Calculated properties

Formula & Symmetry & Functional & Magnetic moment [μB per atom] \\
\hline
monoclinic TlRhSn$_{2}$S$_{6}$ & C2/m, #12 & r²SCAN+rVV10 & 0.0 \\
rhombohedral K$_{2}$MnVCl$_{6}$ & R$\bar{3}$, #148 & r²SCAN+U & 0.8 \\